{"formula": "CdZnGe2As4", "sg": "I-4", "xc": "HSE06", "E_form [eV atom⁻¹]": -0.2}